DFT results

r2SCAN meta-GGA run on Cd3 Si1 Y2 in No. 26 finished: bulk modulus K = 70 GPa
r2SCAN meta-GGA run on Ni2 Rh1 Zr1 in No. 63 finished: bulk modulus K = 196 GPa
r2SCAN+rVV10 run on Sb2 Sn1 Te6 Tl2 in No. 162 finished: bulk modulus K = 29 GPa
r2SCAN+rVV10 run on O2 Pb1 Y2 in No. 139 finished: bulk modulus K = 69 GPa
r2SCAN meta-GGA run on Cu2ZnSnTeSe3 in Cm finished: bulk modulus K = 60 GPa
r2SCAN meta-GGA run on 3R β-copper(I) thiocyanate in No. 160 finished: bulk modulus K = 53 GPa
DFT (PBEsol) run on Ni31Si12 in P321 finished: bulk modulus K = 226 GPa
r2SCAN+rVV10 run on S1 Te2 Zn3 in No. 9 finished: bulk modulus K = 60 GPa
r2SCAN meta-GGA run on Cs1 F6 H1 Hg1 in No. 8 finished: bulk modulus K = 18 GPa
r2SCAN+rVV10 run on ZnAlON in Pmn21 finished: bulk modulus K = 182 GPa
r2SCAN+rVV10 run on Mg2 S1 Se1 in No. 156 finished: bulk modulus K = 55 GPa
r2SCAN meta-GGA run on Mn2NbS6 in C2/m finished: bulk modulus K = 28 GPa
r2SCAN meta-GGA run on Ru2TiGe in Fm-3m finished: bulk modulus K = 250 GPa
DFT (PBEsol) run on Cu6 Ge1 Zn1 in No. 187 finished: bulk modulus K = 152 GPa
r2SCAN meta-GGA run on As2 Ni3 Sc1 in No. 12 finished: bulk modulus K = 155 GPa
r2SCAN meta-GGA run on Au2 Cd3 K1 in No. 12 finished: bulk modulus K = 37 GPa
r2SCAN meta-GGA run on O1 Sr3 Te2 in No. 15 finished: bulk modulus K = 37 GPa
r2SCAN meta-GGA run on Cu8 Ga7 O16 Tc1 in No. 1 finished: bulk modulus K = 106 GPa
r2SCAN meta-GGA run on Ta6C3N in R3 finished: bulk modulus K = 302 GPa
r2SCAN meta-GGA run on Ca1 O2 Sr1 in No. 141 finished: bulk modulus K = 104 GPa
r2SCAN meta-GGA run on Co14Au in P42/mnm finished: bulk modulus K = 201 GPa
r2SCAN+rVV10 run on Rb2Bi3 in Immm finished: bulk modulus K = 24 GPa
r2SCAN meta-GGA run on C3 Mo2 Sc2 in No. 12 finished: bulk modulus K = 168 GPa
r2SCAN meta-GGA run on V2SiO5 in P-1 finished: bulk modulus K = 160 GPa
r2SCAN meta-GGA run on Cd2 S3 Zn1 in No. 44 finished: bulk modulus K = 66 GPa
r2SCAN+rVV10 run on B3 Hf2 in No. 63 finished: bulk modulus K = 234 GPa
r2SCAN+U run on perovskite YTiO3 finished: bulk modulus K = 188 GPa [observed: bulk modulus = 163 GPa (GdFeO3-type perovskite, isothermal, from high-pressure compression)]
r2SCAN+rVV10 run on Cu1 S1 Te1 Y1 in No. 14 finished: bulk modulus K = 73 GPa
r2SCAN meta-GGA run on Ba4 Bi1 Fe1 O8 in No. 65 finished: bulk modulus K = 100 GPa
r2SCAN meta-GGA run on Ti4TaAl3 in I4/mcm finished: bulk modulus K = 124 GPa
r2SCAN+rVV10 run on Bi2 Pd3 S2 in No. 199 finished: bulk modulus K = 78 GPa
r2SCAN meta-GGA run on Mg8In in I4/mmm finished: bulk modulus K = 42 GPa